| compound | system | functional | remark | shift of the electron barrier (positive if the effective work function rises) [eV] |
|---|---|---|---|---|
| O vacancy in a stack of amorphous Al2O3 sandwiched between TaN(001) electrodes | 3.9 angstrom from the electrode's outer atomic plane at interface no. 1, inside non-crystalline Al2O3, bonding partners 4 Al, 8.0×10¹³ per square centimetre | LAK | one site in one model; includes another atom's leaving its site; includes a wider rearrangement of the stack; only its sign was checked against measurements | -0.01 |
| TiN(111)/orthorhombic Hf0.5Zr0.5O2/TiN(111) heterostructure with one Zr atom replaced by La | 2.5 Å from the electrode surface plane at interface 1, coordinated by 6 O, 6.3×10¹³ cm⁻² | DFT (PBEsol) | one site in one model; the oxide holds a little charge at the Fermi level; only its sign was checked against measurements | 0.01 |